DFT results

| Crystal | Space group | Case | Theory | Remark | Result |
|---|---|---|---|---|---|
| Si5C | P-4m2, tetragonal | neutral V_Si (site 2 of 6), 48-atom host supercell | TM | doubtful | density of states within about 0.4 eV of the Fermi energy 0.131 states/eV per atom |
| Ag2Ga2SSe3 | P1 | - | MGGAC | - | density of states within about 0.4 eV of the Fermi energy 0.101 states/eV per atom |
| ZnB2CrO6 | R-3, rhombohedral | neutral O_i, 40-atom host supercell | r2SCAN+rVV10 | doubtful: the average over energy may be far from the value at the Fermi level itself, and can even change the other way | density of states within about 0.4 eV of the Fermi energy 0.191 states/eV per atom; spin polarization near the Fermi level 96.14 % |
| Sn3GaMg4Ba2 | C222, orthorhombic | Al_Mg (site 2 of 3), sublattice concentration 1/12 | r2SCAN+SOC | - | density of states within about 0.4 eV of the Fermi energy 0.285 states/eV per atom |
| Zn2NiSc3 | P2/m, monoclinic | - | v2-sregTM | - | density of states within about 0.4 eV of the Fermi energy 0.728 states/eV per atom |
| V2CrC2 | Cmc21 | - | GGA-PBEsol | - | density of states within about 0.4 eV of the Fermi energy 0.644 states/eV per atom; enthalpy of mixing ΔH_mix from the Cmcm end members Cr3C2 and V3C2 14.45 meV per atom |
| Cu2Ag | P-3m1, trigonal | Au_Ag, sublattice concentration 1/9 | r²SCAN | - | density of states within about 0.4 eV of the Fermi energy 0.284 states/eV per atom |
| Fe4VTa | F-43m, cubic | - | PBEsol+SOC | doubtful | density of states within about 0.4 eV of the Fermi energy 1.326 states/eV per atom; largest orbital moment magnitude on any atom 0.093 Bohr magnetons |
| Fe5Al8 | I-43m | Pt substituting for Fe (12-fold site), 1 in 10 | r²SCAN | - | density of states within about 0.4 eV of the Fermi energy 0.389 states/eV per atom; spin polarization near the Fermi level -35.50 %; total spin moment per cell 14.98 Bohr magnetons; max. atomic spin moment m_s 2.307 Bohr magnetons |
| Zr3ON | R3c | - | GGA-PBEsol | - | density of states within about 0.4 eV of the Fermi energy 0.449 states/eV per atom; enthalpy of mixing ΔH_mix from the R-3c end members Zr3O2 and Zr3N2 -11.18 meV per atom |
| Pd3Co3Fe2 | P3m1, trigonal | - | r²SCAN | - | density of states within about 0.4 eV of the Fermi energy 0.663 states/eV per atom; spin polarization near the Fermi level -56.13 %; max. atomic spin moment m_s 3.051 Bohr magnetons |
| AlAg5 | P4/mmm, tetragonal | neutral Ag_Al, 24-atom host supercell | HSE06 | - | density of states within about 0.4 eV of the Fermi energy 0.255 states/eV per atom |
| AuPd2Pt9 | P4/mmm, tetragonal | Zn_Pt (site 3 of 4), sublattice concentration 1/36 | GGA-PBEsol | - | density of states within about 0.4 eV of the Fermi energy 1.360 states/eV per atom |
| Cu2AgSbSe4 | I-42m, tetragonal | - | r2SCAN-L | - | density of states within about 0.4 eV of the Fermi energy 0.288 states/eV per atom |
| Cr23C6 | Fm-3m, cubic | Cd_Cr (4-fold site), sublattice concentration 1/23 | HSE12s | - | density of states within about 0.4 eV of the Fermi energy 0.544 states/eV per atom |
| Ba5SbP2 | Fmmm | - | r2SCAN+SOC | - | density of states within about 0.4 eV of the Fermi energy 0.523 states/eV per atom |